Calculated properties

6-layer WSe2 with the layer registry AbA/BcB/CaC/BcB/AbA/BcB, registry given bottom first, anions in caps by optB86b-vdW (remark: not checked against measurements; sensitive to the choice of valence shells) → interlayer distance between the facing atomic planes of layers 1 and 2 from the bottom 3.198 angstrom, interlayer distance between the facing atomic planes of layers 2 and 3 from the bottom 3.197 angstrom, interlayer distance between the facing atomic planes of layers 3 and 4 from the bottom 3.198 angstrom, interlayer distance between the facing atomic planes of layers 4 and 5 from the bottom 3.198 angstrom, interlayer distance between the facing atomic planes of layers 5 and 6 from the bottom 3.199 angstrom